Ti2VPt (Ama2) was studied in r2SCAN+rVV10, where its formation enthalpy equals -0.64 eV per atom.
Within DFT-HSE06, Al2TaC2 (C2/c) is found to have a formation enthalpy of 0.00 eV per atom.
Within DFT-HSE06, SrAg2SnS3Se (P1) is found to have a formation enthalpy of -0.81 eV per atom.
Within rev-vdW-DF2, Bi3SbSeTe5 (R3m) is found to have a formation enthalpy of -0.22 eV per atom.
Within DFT-HSE06, RbCN (R3m) is found to have a formation enthalpy of -0.27 eV per atom. Measurements on RbCN (Fm-3m) find a formation enthalpy of -117 kJ/mol (298.15 K).
La2Y4Li5Au (I4/mmm) was studied in DFT-r2SCAN, where its formation enthalpy equals -0.08 eV per atom.
Within DFT-r2SCAN, TiAl5TaCr2 (Cm) is found to have a formation enthalpy of -0.12 eV per atom.
Within SevenNet-0 (machine-learned potential), Y4Co4Ga (C2/m) is found to have a formation enthalpy of -0.33 eV per atom.
Within r2SCAN+rVV10, AgNiRhCl6 (P-31m) is found to have a formation enthalpy of -0.87 eV per atom.
Within rev-vdW-DF2, VTe3 (Cmcm) is found to have a formation enthalpy of -0.22 eV per atom.
WTaTe4 (Cmm2) was studied in OFR2 (remark: doubtful: it includes the strain energy of another functional's geometry), where its formation enthalpy equals -0.22 eV per atom.
Within PET-OMAD-S+D3(BJ) (machine-learned potential), As5P3 (P1) (P1-type order, 42% pairs of dissimilar atoms) is found to have a formation enthalpy of 0.05 eV per atom.
Within MACE-MPA-0 (machine-learned potential), NiCoSi (P4/nmm) is found to have a formation enthalpy of -0.40 eV per atom.
Within DFT (LDA), Y4Ta3NbO16 (C2) (remark: doubtful: it includes the strain energy of another functional's geometry) is found to have a formation enthalpy of -3.71 eV per atom.
Cd6S3Se2Te (R3m) was studied in MACE-MPA-0 (machine-learned potential), where its formation enthalpy equals -0.59 eV per atom.
Within DFT-r2SCAN, Hf3Sn (Pm-3m) is found to have a formation enthalpy of -0.26 eV per atom.
TiNiSi4 (F222) was studied in r2SCAN+rVV10, where its formation enthalpy equals -0.14 eV per atom.
Within DFT-r2SCAN, SnPb3STe3 (P3m1) is found to have a formation enthalpy of -0.30 eV per atom.
Within DFT-HSE06, Mg4CdZnS6 (P2/m) is found to have a formation enthalpy of -1.26 eV per atom.
Within TM, LiZr2Mo (P4/mmm) (remark: doubtful: it relaxed to a cell whose proportions differ from the given one's by over 8%) is found to have a formation enthalpy of 0.12 eV per atom.
ordered NbW0.5Mo0.5 (P4/mmm) was studied in DFT-HSE06 (remark: doubtful: it includes the strain energy of another functional's geometry), where its formation enthalpy equals -0.09 eV per atom.
Within optPBE-vdW, La4Rh4InPb (C2/m) is found to have a formation enthalpy of -0.70 eV per atom.
AgInSb (I4mm) was studied in rev-vdW-DF2 (remark: doubtful: it includes the strain energy of another functional's geometry), where its formation enthalpy equals 0.13 eV per atom.
SnSb4Se7 (P-3m1) was studied in BEEF-vdW, where its formation enthalpy equals -0.29 eV per atom.
CsRb2Au3Sb2 (R-3m) was studied in r2SCAN+D3(BJ), where its formation enthalpy equals -0.55 eV per atom.
Within vdW-DF-cx, HfMo3N4 (C2/m) is found to have a formation enthalpy of -1.09 eV per atom.
Within optB88-vdW, PbAg2GeS3Se (P21) (remark: doubtful: it includes the strain energy of another functional's geometry) is found to have a formation enthalpy of -0.38 eV per atom.
TaSn3SSe7 (P3m1) was studied in HSE06+D3(BJ), where its formation enthalpy equals -0.54 eV per atom.
Within RPA@PBEsol, MnSi2 (Fm-3m) (remark: doubtful: it includes the strain energy of another functional's geometry) is found to have a formation enthalpy of 0.04 eV per atom.
Within PET-OMat-S (machine-learned potential), TiMnIrPd (P42/mmc) is found to have a formation enthalpy of -0.53 eV per atom.
PtSbS (P213) was studied in DFT-HSE06, where its formation enthalpy equals -0.48 eV per atom.
Within DFT-r2SCAN, Ba2CaTe3 (P-3m1) is found to have a formation enthalpy of -2.03 eV per atom.